Simulation summary

At the PBEsol level, Mg2Mn3S2Te3 (R3m) shows a V/N of 27 A^3/atom.
At the HSE06 level, Rb2TeCl4Br2 (I4/mmm) shows a calculated density of 3.284 g/cm^3, a mean nearest-neighbour distance of 2.848 Å, a unit-cell parameter a of 7.534 Å, a lattice parameter c of 10.69 Å and a mean Rb-site bond distance (CN = 12) of 3.773 Å.
At the r²SCAN level, SrIrRhO<sub>6</sub> (P-31m) shows a magnetic moment of 0.1 μ_B/atom.
At the PBEsol level, rock-salt ZnTe (Fm-3m) shows a DOS within ~0.2 eV of E<sub>F</sub> of 0.503 states/eV per atom, a Fermi velocity averaged over the Fermi surface of 6.766 10⁵ m/s, a Hill shear modulus of 23.62 GPa, a polycrystalline Young's modulus (Hill) of 63.24 GPa, an elastic modulus C<sub>11</sub> of 111.7 GPa and an elastic modulus C<sub>12</sub> of 42.09 GPa. In the lab, ZnTe (F-43m) shows a shear modulus of 23 GPa (polycrystal, 298 K) and a Young's modulus of 60 GPa (polycrystal, 298 K).